First-principles data

## Cu2ScAl [Fm-3m], averaged over orientations, single crystal with fully diffuse surfaces
RPBE + a Boltzmann size-effect model results
remark: not checked against measurements; its bulk resistivity comes from a calculation that missed its lab check
film resistivity ρ at t = 5 nm, T = 295 K: 27.9 micro-ohm cm
film resistivity ρ at t = 10 nm, T = 295 K: 21.4 micro-ohm cm
film resistivity ρ at t = 20 nm, T = 295 K: 18.0 micro-ohm cm
film resistivity ρ at t = 50 nm, T = 295 K: 16.0 micro-ohm cm

## a Si dangling bond (backed by three Si) near the interface of HfO2/SiO2 on Si(001), 0.6 Å into the Si from interface 4, the lower (001) face of Si against SiO2, total charge 0, reaction: Si• + HF → Si-F + H
HISS results
remark: one path at one site in one model; the released atom ends up bonded, not free; the reactants have a lower arrangement; not checked against measurements
initial-state energy relative to the isolated neutral dangling bond and gas-phase HF: -0.09 eV

## bare Ru(0001) surface, reaction HfCl4 → HfCl3* + Cl* at a full inhibitor layer of ethanol (bound by EtOH → C2H5O* + ½ H2; 5.7 per nm²), 1.57 nm² of surface per supercell
rev-vdW-DF2//r2SCAN+rVV10 results
remark: not checked against measurements; a higher saddle may lie on the way; from a constrained structure, not a true saddle; the inhibitors move aside, over an unknown barrier; the top may be a constrained point on the way into the layer
TS energy relative to separated reactants: 0.29 eV
TS energy on the inhibited surface relative to that on the uninhibited surface, each at its best site: 2.61 eV

## amorphous Al2O3 with an OH coverage of 7.2 nm⁻², etch step *Al + *OH + HCl(g) → *Al-Cl + H2O(g) (HCl turning OH into H2O), periodic surface cell, 1.11 nm² in area
rev-vdW-DF2//r2SCAN+rVV10 results
remark: not checked against measurements; a higher saddle may lie on the way; one patch of a glass that a learned potential made; the saddle covers only a later part of the step; the saddle covers only part of the step; the surface is metastable, as it has a lower form
reverse barrier from the adsorbed products: 0.27 eV